First-principles data

When In2Ga2Bi2AsSb in C2 is calculated with PET-OMat-S (machine-learned potential) (remark: without LO-TO splitting), the maximum zone-center phonon frequency (no LO-TO splitting) is 203 cm-1.
We ran r2SCAN on Lu5BiTe4 in Immm and found that its average DOS within approximately ±0.2 eV of the Fermi level is 0.468 states/eV per atom.